Calculated properties

vdW-DF2 predicts that an isolated sheet of diarsenic trioxide (As₂O₃) has an ionization potential of 6.34 eV.

r2SCAN meta-GGA gives an isolated sheet of Sn₃HfS₈ (+2% biaxial strain in its plane) an ionization potential of 7.20 eV.

SCAN gives an isolated sheet of W₂SSe₃ (remark: doubtful) an ionization potential of 5.29 eV.

DFT (PBEsol) predicts that a sheet of WMoSe4 has an ionization potential of 5.25 eV.

DFT (PBEsol) predicts that an isolated sheet of BiSnSbTe₄ has an ionization potential of 4.96 eV.

HSE06@PBE predicts that an isolated sheet of tungsten telluride (WTe₂) (+2% biaxial strain in its plane) has an ionization potential of 4.83 eV.

PBE+D4 predicts that an isolated sheet of Bi₂Te₂S (+4% biaxial strain in its plane) has an ionization potential of 5.67 eV.

DFT (PBEsol) predicts that an isolated sheet of indium(I) bromide (InBr) has an ionization potential of 4.96 eV.

HSE06@PBE gives an isolated sheet of cadmium(II) iodide (CdI₂) (-2% biaxial strain in its plane) an ionization potential of 6.77 eV.

HSEsol predicts that an isolated sheet of germanium monoselenide (GeSe) (+2.4% uniaxial strain along a shortest lattice vector) has an ionization potential of 4.69 eV.

PBEsol+SOC predicts that an isolated sheet of WSeTe (-1.2% biaxial strain in its plane) has an ionization potential of 4.59 eV.

DFT-LDA predicts that an isolated sheet of zirconium(IV) sulfide (ZrS₂) (+1% biaxial strain in its plane) has an ionization potential of 6.57 eV.